Calculated properties

- largely disordered CaW on amorphous Al2O3 with 2 O/nm² between them: r²SCAN with HSE06 band edges (remark: a learned potential made the glass; doubtful) barrier height Φ_Bp 5.16 eV
- hexagonal TaB2 (10-12) on an orthorhombic PtGeSe (010) substrate: r²SCAN+rVV10 smallest cross-interface atomic separation 2.60 Å, interface dipole Δ -0.93 eV
- hexagonal WN (10-10) on a rutile-type RuO2 (110) substrate: r²SCAN+rVV10 work of separation 2.03 J m-2, smallest cross-interface atomic separation 1.79 Å, work function difference (WN minus RuO2) -0.45 eV
- SrTiO3/KTaO3 heterojunction, coherently strained to (001)-oriented KTaO3: a dielectric-dependent hybrid + SOC valence band offset of SrTiO3 with respect to KTaO3 0.402 eV, calculated bandgap of SrTiO3 3.371 eV, calculated bandgap of KTaO3 3.775 eV